Computed values

formula	symmetry	system	method	remark	A$_{iso}$(⁶⁹Ga) [MHz]	axial hyperfine coupling constant b of ⁶⁹Ga (with A∥ = a + 2b) [MHz]
beta-Ga$_{2}$O$_{3}$	-	O–Zr complex (O$_{i}$–Zr$_{Ga}$), charge 0, spin 1/2, on the Ga site with 6 O at a mean 2.00 Å, about C1 symmetry, nucleus: Ga with 6 O at 1.86 to 2.18 Å, 3.35 Å from the atom with the most spin	DD-PBE0 on HSE06 geometries	this charge is never the stable one; the isotropic part lacks core polarization	-29.4	0.90
wurtzite GaN	P63mc	interstitial W, charge +2, spin 1, about Cs symmetry, nucleus: Ga with 4 N at 1.93 to 2.00 Å, 4.54 Å from the atom with the most spin	r²SCAN on HSE06 geometries	the isotropic part lacks core polarization; in a test radical the isotropic part was over 25% off the all-electron value	53.2	3.04